First-principles data

formula & symmetry & case & method & remark & typical d$_{NN}$(Zr–Zr) [angstrom] & typical nearest-neighbor distance from Zr to Cu [angstrom] & typical nearest-neighbor distance from Zr to Al [angstrom] & typical d$_{NN}$(Cu–Cu) [angstrom] & typical nearest-neighbor distance from Cu to Al [angstrom] & typical d$_{NN}$(Al–Al) [angstrom] \\
\hline
tetragonal copper dialuminide & I4/mcm, #140 & Zr randomly substituted for Al, defect-to-lattice-site ratio 2.9:100, corresponding to 4% of the aluminum positions & PBEsol & many defects may have changed form on relaxing & 5.34 & 2.86 & 2.79 & 2.43 & 2.49 & 2.71 \\